DFT results

Within optB88-vdW//rev-vdW-DF2, the reaction SiH3N(CH3)2* → N(CH3)2* + SiH3* on Si-terminated CoSi2(111) precovered with 16.1 Si per nm² (1.12 nm² cell) (remark: the same calculation in rev-vdW-DF2 missed its lab check on clean surfaces' barriers; the clean surface's value is doubtful) is found to have a ΔΔE_TS (covered − clean, each vs. gas phase) of -0.13 eV.

Within optB88-vdW//rev-vdW-DF2, SiH3CH3* → SiH2CH3* + H* on C-precovered, Si-terminated Mo3Si(110) (11.1 C/nm²) (surface cell area 1.35 nm²) (remark: the same calculation in rev-vdW-DF2 missed its lab check on clean surfaces' barriers; the layer has a lower arrangement that the search missed; the surface itself rearranges; counts from the reactant's rearranged layer; may include a further rebuilding of the surface; it binds differently on the clean surface) is found to have a ΔΔE_TS (covered − clean, each vs. gas phase) of 1.01 eV.

the elementary step Al(C2H5)3* → Al(C2H5)2* + C2H5* on Al3Sc(111) (Al/Sc termination) precovered with 6.9 Br per nm² (surface cell area 1.16 nm²) was studied in r²SCAN+rVV10//rev-vdW-DF2 (remark: the same calculation in rev-vdW-DF2 missed its lab check on clean surfaces' barriers; it binds differently on the clean surface), where its ΔΔE_TS (covered − clean, each vs. gas phase) equals 1.68 eV.

Within optB88-vdW//rev-vdW-DF2, *N2H4 → *NH2NH + *H on (CH3)3CN*-precovered Mo(321), 3.0 (CH3)3CN* nm⁻² (surface cell area 1.67 nm²) (remark: the same calculation in rev-vdW-DF2 missed its lab check on clean surfaces' barriers; the layer has a lower arrangement that the search missed; the search may have missed a lower arrangement of the layer; the clean surface's cell may differ in width) is found to have a ΔΔE_TS (covered − clean, each vs. gas phase) of 0.19 eV.

Within RPBE//rev-vdW-DF2, the surface step CH3OH* → CH3* + OH* on Ir (111) precovered by 1.9 (Cp) per nm² (surface cell area 1.61 nm²) (remark: the layer has a lower arrangement that the search missed; it binds differently on the clean surface; the clean surface's cell may differ in width) is found to have a ΔΔE_TS (covered − clean, each vs. gas phase) of -0.07 eV.

the reaction Rh(MeCp)(chd)* → Rh(cyclo[CH2CHCHCHCHCH])(MeCp)* + H* on Rh(111) precovered with 7.6 O per nm² (1.57 nm² cell, chd: 1,3-cyclohexadiene) was studied in RPBE//rev-vdW-DF2 (remark: the layer has a lower arrangement that the search missed; the layer rearranges into a higher form than its reference, and a lower one may exist; the search may have missed a lower arrangement of the layer; it binds differently on the clean surface), where its ΔΔE_TS (covered − clean, each vs. gas phase) equals -0.15 eV.

the surface reaction WOCl4_ad → WCl4_ad + O_ad on Si-terminated WSi2(112) (tetragonal phase) in the presence of 18.5 coadsorbed W per nm² (surface cell area 1.24 nm²) was studied in r²SCAN+rVV10//rev-vdW-DF2 (remark: the same calculation in rev-vdW-DF2 missed its lab check on clean surfaces' barriers; the barrier may be far too high, as the path may not begin at the reactant's lowest pose; the saddle has no imaginary mode on a rigid slab; the layer is metastable; the clean surface was searched harder than the layer; the clean surface's value is doubtful; further bonds break past the saddle), where its ΔΔE_TS (covered − clean, each vs. gas phase) equals -5.80 eV.

Within RPBE//rev-vdW-DF2, the reaction Ru(tmm)(CO)3* → Ru(CO)3* + tmm* on Ru(10-15) precovered with 8.9 CO per nm² (1.69 nm² cell, tmm: trimethylenemethane) (remark: the saddle has no imaginary mode on a rigid slab; the clean surface's value is doubtful) is found to have a ΔΔE_TS (covered − clean, each vs. gas phase) of 4.07 eV.

the reaction Ni(CH2CHCH2)(Cp)* → Ni(CH2CHCH)(Cp)* + H* on Si-terminated NiSi2(111) precovered with 5.2 I per nm² (surface cell area 1.15 nm²) was studied in RPBE//rev-vdW-DF2 (remark: the barrier may be too high, as the path starts above the reactants' lowest state; the barrier may be too low, as DFT didn't follow the whole path; it binds differently on the clean surface), where its ΔΔE_TS (covered − clean, each vs. gas phase) equals 0.93 eV.

Within RPBE//rev-vdW-DF2, the reaction AlH(CH3)2* → AlH(CH3)* + CH3* on Al-terminated γ-TiAl(110) precovered with 4.4 N(CH3)2 per nm² (surface cell area 1.37 nm²) (remark: the layer rearranges into a higher form than its reference, and a lower one may exist; only an estimate, as no saddle converged; the clean surface's value is doubtful; further bonds break past the saddle) is found to have a ΔΔE_TS (covered − clean, each vs. gas phase) of 1.96 eV.

the reaction Co(CO)4* → Co(CO)3* + CO* on Co/Si-terminated CoSi(100) precovered with 3.4 CO per nm² (1.17 nm² cell) was studied in rev-vdW-DF2 (remark: this method missed its lab check on clean surfaces' barriers; only an estimate, as no saddle converged; the clean surface's value is doubtful), where its ΔΔE_TS (covered − clean, each vs. gas phase) equals 0.18 eV.

SiH2Cl2* → SiHCl2* + H* on Cl-precovered Ni/Si-terminated NiSi(111) (6.9 Cl/nm²) (surface cell area 1.16 nm²) was studied in rev-vdW-DF2 (remark: this method missed its lab check on clean surfaces' barriers; it binds differently on the clean surface), where its ΔΔE_TS (covered − clean, each vs. gas phase) equals 0.56 eV.

Within r²SCAN+rVV10//rev-vdW-DF2, SiH3CH3* → SiH2CH3* + H* on F-precovered, Si-terminated NbSi2(10-12) (16.3 F/nm²) (surface cell area 1.53 nm²) (remark: the same calculation in rev-vdW-DF2 missed its lab check on clean surfaces' barriers; the layer has a lower arrangement that the search missed; the surface itself rearranges; the layer rearranges into a higher form than its reference, and a lower one may exist; may include a further rebuilding of the surface; it binds differently on the clean surface) is found to have a ΔΔE_TS (covered − clean, each vs. gas phase) of 2.12 eV.